DFT results

Q: What does rev-vdW-DF2 give for SiH2Cl2 adsorbed on a NiSi(111) surface terminated by nickel and silicon and already carrying 1.9 cyclopentadienyl ligands per square nanometer (1.54 nm² cell) (remark: an adsorbed state may be short-lived)?
A: The Cl-Si bond length within the adsorbate is 2.06 Å and the Si-H bond length within the adsorbate is 1.48 Å.

Task: estimate the rev-vdW-DF2 result for SiH2Cl2 adsorbed on Si-terminated IrSi(011) (axes b < a < c) (remark: some starts fell apart, so it may be short-lived).
Answer: Cl-Si bond length within the adsorbate 2.06 Å and longest Si-H bond length within the adsorbate 1.52 Å

Task: estimate the rev-vdW-DF2 result for SiHCl3 adsorbed on the (111) facet of CoSi2 with Si as the terminating layer.
Answer: Cl-Si bond length within the adsorbate 2.05 Å and Si-H bond length within the adsorbate 1.48 Å

Q: What does rev-vdW-DF2 give for SiBr3Cl adsorbed on Si-terminated hexagonal MoSi2(10-11)?
A: The Cl-Si bond length within the adsorbate is 2.04 Å and the longest Si-Br bond length within the adsorbate is 2.22 Å.